Calculations on H2O adsorbed on the TiSi2 (131) facet terminated by silicon and titanium (C54 structure, a axis shortest, c axis longest) with optB88-vdW//rev-vdW-DF2 (remark: the same calculation in rev-vdW-DF2 missed its lab check) yield a binding energy to the surface (negative if bound) of -1.13 eV.

With r2SCAN meta-GGA, we obtain for N on O's site next to interstitial H in MgO (space group Fm-3m) (in its lowest form at each charge) (remark: not checked against measurements) a P_min (q = 0), lowest principal value of the elastic dipole tensor P_ij (P > 0 for expansion) of 2.1 eV, an intermediate eigenvalue of the elastic dipole tensor in charge state 0 (positive for lattice expansion) of 7.2 eV and a largest eigenvalue of the defect force-dipole tensor at charge 0 (positive when the defect expands the lattice) of 7.2 eV.

With rev-vdW-DF2, we obtain for an adlayer of NO on Al-terminated RuAl(100) (1.07 nm² cell) (remark: the surface itself rearranges; at best metastable in rev-vdW-DF2; the program warned about an electronic state) a work function for an areal density of 12.1 adsorbates per nm² of 5.50 eV and a mean Bader charge per adsorbate at 12.1 per nm² of -1.81 e.

With r2SCAN with a full core hole, we obtain for an O atom (of a hydroxyl; neighbours In at 2.18 Å (which has 5 O), In at 2.19 Å (5 O), In at 2.29 Å (7 O); H at 1.001 Å; 1.0 Å from the defect) at interstitial H (charge +1; as a hydroxyl; nearest metals In at 2.5 Å, In at 2.5 Å, In at 2.7 Å, In at 2.8 Å and In at 2.9 Å) in glassy In2O3 (spectrum broadened by 1 eV, photon energies calibrated using the experimental ZnO peak) (remark: such values missed their lab check; a learned potential made the glass) an O K-edge XANES onset energy at σ = 0.25 Mb of 533.17 eV, a centroid energy of the O K-edge absorption spectrum between 528 and 548 eV of 539.71 eV, an oxygen K-edge absorption peak energy (1st of 2 peaks) of 534.7 eV and a position of the 2nd of 2 oxygen K-edge absorption peaks of 538.9 eV.

Calculations on a freestanding 4.04 nm thick membrane with (110) surface orientation, made of W (wolfram) (space group Im-3m) (thickness 18 ML, temperature 300 K, current direction [1-1-1]) with r2SCAN meta-GGA (remark: not checked against measurements) yield a ballistic Landauer conductance per width of 46.0 G₀/nm, an area-specific ballistic conductance G_bal/A of 0.883 ×10¹⁵ S/m², a per-area ballistic conductance ratio (G/A)/(G/A)_bulk of 1.06 and a σ/σ_bulk in the constant relaxation time approximation with τ = τ_bulk of 0.944.

With r2SCAN+rVV10, we obtain for the reaction SiMe3(NMe2) → SiMe3* + NMe2* (dissociative adsorption) on bare rutile TiO2(110) (lateral cell area of 1.15 nm²) (remark: sensitive to the slab's thickness) an interatomic distance of the newly created Si-O bond in the reaction product of 1.69 Å and an interatomic distance of the newly created N-Ti bond in the reaction product of 1.89 Å.

With RPBE//rev-vdW-DF2, we obtain for the NiSi(010) surface step CNH(ad) → CN(ad) + H(ad) (Ni/Si-terminated, cell edges b < a < c) an E_TS − E_IS, with the adsorbed reactant as initial state of 0.95 eV.

With PBE0-D3(BJ), we obtain for the gas-phase reaction SiH3(OSiMe3) → SiH3 + OSiMe3 a reactant Si-O distance to the leaving group of 1.627 Å, a total Wiberg-Mayer bond order to the leaving ligand of 0.80, a compliance-based force constant of the bond that breaks of 489 N/m, a Σq_Bader over the atoms of the leaving ligand, reactant state of -0.83 e and a non-ZPE-corrected dissociation energy to fragments in their unrelaxed geometries of 527 kJ mol⁻¹.